DFT results

Calculations on gaseous SiH2(CO) (name: carbonyldihydridosilicon) with CCSD(T)//ωB97X-D3(BJ) (remark: not checked against measurements) yield a vertical ionization energy of 8.94 eV, an adiabatic ionization energy of 8.43 eV, an adiabatic electron affinity of 0.51 eV and an anion vertical detachment energy of 1.21 eV.
Calculations on a free-standing (011) film of 8 cation layers cut from monoclinic (P21/c) ZrO2 (with 4 H2O taken up on each face per 38 Å² cell) with r²SCAN on r²SCAN+rVV10 geometries (remark: not checked against measurements; some molecules are loosely bound and turn easily; sensitive to the arrangement of H) yield a magnitude of the difference between its faces' vacuum levels of 0.01 eV.
With harmonic transition-state theory on RPBE//rev-vdW-DF2, we obtain for SiBr2N(CH3)2(ads) → SiBrN(CH3)2(ads) + Br(ads) on Si-terminated Mo3Si(110) (remark: no saddle was found on the path) a log10 of the forward rate constant in s⁻¹ (200 °C) of 13.0, a log10 of the forward rate constant in s⁻¹ (300 °C) of 13.1, a log10 of the forward rate constant in s⁻¹ (400 °C) of 13.1 and a log10 of the backward rate constant in s⁻¹ (300 °C, per site at unit coverages) of 11.3.
With DFT-HSE06, we obtain for interstitial Si in zinc-blende SiGe in F-43m (an ordered alloy, charge -1, spin 1/2, about C1 symmetry, nucleus: Ge with 2 Ge at 2.39 to 2.59 Å and 2 Si at 2.53 to 2.55 Å, part of the defect and with the most spin) (remark: the state is in doubt; probably depends on the cell's size; the isotropic part lacks core polarization) an isotropic ⁷³Ge hyperfine coupling a of 0.71 MHz and an axial ⁷³Ge hyperfine coupling b (A∥ = a + 2b) of -8.55 MHz.
Calculations on the reaction O-H* + Ru(acac)2(CO)2 → O-Ru(acac)(CO)2* + Hacac (Ru(acac)2(CO)2 = bis(acetylacetonato)dicarbonylruthenium) at a full inhibitor layer of (dimethylamino)trimethylsilane (bound by SiMe3(NMe2) + H* → SiC3H9* + C2H7N; 2.8 per nm²), less one molecule per cell, on amorphous SiO2 surface bearing 4.1 OH groups per nm² (1.45 nm² cell, gas at 10 Pa) with transition-state theory on r²SCAN+rVV10 (remark: not checked against measurements; crowded by its periodic images; from a constrained structure, not a true saddle; one patch of a glass that a learned potential made; the slab has a lower form; the top may be a constrained point on the way into the layer; with estimated vibrations) yield a log10 of the net rate per site in s⁻¹, ignoring competing reactions (150 °C) of -13.6, a log10 of the net rate per site in s⁻¹, ignoring competing reactions (250 °C) of -11.7 and a log10 of the net rate per site in s⁻¹, ignoring competing reactions (350 °C) of -10.4.
Calculations on the reaction Ru(tmm)(CO)3 → Ru(CO)3* + tmm* (Ru(tmm)(CO)3 = tricarbonyl(trimethylenemethane)ruthenium) on model ruthenium native oxide, disordered RuO2 on Ru(0001), OH density 3.8 per nm² (1.57 nm² cell) with RPBE//r²SCAN+rVV10 (remark: not checked against measurements; its electronic state is in doubt; one patch of a glass that a learned potential made) yield a reaction energy (from the separated reactants to the adsorbed products) of 1.63 eV.
With HSE06 on r²SCAN+rVV10 geometries, we obtain for Hf0.5Zr0.5O2 (Pca2₁) doped with Ti at 6.25% of the cation sublattice (clamped to the polar phase's (001) plane at -3% biaxial strain, in its own lowest orientation, one quasi-random Hf15Zr15Ti2O64 cell) (remark: not checked against measurements) a theoretical band gap (counting any defect levels) of 4.74 eV.
With scalar-relativistic PBE0, we obtain for a pair of neutral Mg and P atoms in vacuum (lowest electronic state found, head-on collision, by centre-of-mass energy) (remark: not checked against measurements) a distance of closest approach (at 1 eV) of 1.884 Å, a distance of closest approach (at 3 eV) of 1.727 Å, a distance of closest approach (at 10 eV) of 1.464 Å, a distance of closest approach (at 30 eV) of 1.134 Å, a distance of closest approach (at 100 eV) of 0.816 Å and a distance of closest approach (at 300 eV) of 0.597 Å.
Calculations on an O atom (bonded to 1 In, 1 Ga and 2 Zn; to 1 Ga and 2 Zn without the defect; 3.64 Å from the defect) at an O vacancy (charge 0; the missing O was bonded to 2 In and 2 Zn; nearest metals In at 1.6 Å, In at 1.9 Å, Zn at 2.4 Å, Zn at 3.1 Å and Ga at 3.6 Å) in InGaZnO4 in a low-density amorphous state at 5.53 g/cm³ with DFT-r2SCAN (remark: such values missed their lab check; a learned potential made the glass; the sign means little, as η is near 1) yield a quadrupole coupling C_Q of ¹⁷O of -3.42 MHz and a field-gradient asymmetry η of 0.90.
With DFT-r2SCAN, we obtain for O trapped at a vacancy of Hf in HfN in Fm-3m (O next to 3 Hf and 4 N) a vibrational energy ħω of O in the fixed host (lowest of three modes) of 62 meV, a vibrational energy ħω of O in the fixed host (middle of three modes) of 80 meV and a vibrational energy ħω of O in the fixed host (highest of three modes) of 80 meV.
Calculations on F⁻ formation from gas-phase ReOF2⁻ by neutral loss of ReOF with ωB97M-V//ωB97X-D3(BJ) (remark: not checked against measurements; a ground state's spin is unsure) yield a dissociation energy at 0 K of 3.78 eV.
Calculations on Sn_6 on single-layer WSe2 (lowest form found, unreacted with the surface) with DFT-PBEsol (remark: the same calculation in r2SCAN+rVV10 missed its lab check) yield a binding energy per atom against isolated adatoms (positive if bound) of 1.97 eV, an energy to detach one atom as an isolated adatom of 2.74 eV, an energy to split into adsorbed clusters of 4 and 2 atoms of 3.27 eV and an energy to split into adsorbed clusters of 3 and 3 atoms of 3.75 eV.
Calculations on the reaction Al(CH3)3* → Al(CH3)2* + CH3* on Al/Ni-terminated NiAl(110) precovered with 7.5 CH3 per nm² (0.94 nm² cell) with r²SCAN+rVV10//rev-vdW-DF2 (remark: the same calculation in rev-vdW-DF2 missed its lab check on clean surfaces' barriers; the barrier may be too high, as the path starts above the reactants' lowest state; the saddle has no imaginary mode on a rigid slab) yield an activation barrier from the adsorbed reactant of 1.06 eV and an energy of the transition state relative to the gas-phase reactant of 0.40 eV.
Calculations on the aqueous cleavage of the Ge-H bond of GeH(SiH3)F-H (a cluster model of SiGe) by OH⁻ (3 further explicit waters, etchant at 1 mol/L, associative path) with ωB97M-V/C-PCM//B3LYP-D4 (remark: this method missed its lab check; in ωB97M-V/SMD it lies below a neighboring minimum, so is no barrier from that side) yield a Gibbs energy of the third transition state relative to the separated reactants (H transfer, 25 °C) of 87.7 kJ/mol.
Calculations on the reaction O-H* + MoCl5 → O-MoCl4* + HCl at a full inhibitor layer of trimethoxy(propyl)silane (bound by Si(nPr)(OMe)3 + H* → SiC5H13O2* + CH4O; 1.8 per nm²), less one molecule per cell, on TiN(111) ending in a complete oxygen layer at the would-be nitrogen sites, with every third O atom bonded to H (1.62 nm² cell) with rev-vdW-DF2//r²SCAN+rVV10 (remark: not checked against measurements) yield a transition-state energy (relative to the separated reactants) of -1.07 eV, a shift of the transition-state energy by the inhibitor (inhibited less uninhibited surface, each at its best site) of -0.31 eV, a reaction energy (from the separated reactants to the adsorbed products) of -1.16 eV and a reaction energy (from the separated reactants to the separated products) of -0.46 eV.
With r²SCAN ΔSCF on r²SCAN+rVV10 geometries, we obtain for a surface Ir atom (bonded to 9 Ir, and to Cl of the adsorbate; level with the adsorbate-free surface's top heavy atom; one of 6 alike) beside the adsorbed product of the step TiCl3* → TiCl2* + Cl* (earlier: TiCl4 dissociates at its bond to Cl) on adsorbate-free Ir(111) (coverage 0.98 per nm²) (remark: its lab check passed, but had no case like this; the product may have lower forms) a core-level Ir 4f7/2 binding energy (from the Fermi level, calibrated to one measured line) of 60.46 eV, a core-level Ir 4f7/2 binding-energy shift (relative to the substrate's own line) of -0.35 eV, an initial-state part of the Ir 4f7/2 shift (relative to the substrate's own line) of -0.35 eV and a final-state (screening) part of the Ir 4f7/2 shift (relative to the substrate's own line) of 0.00 eV.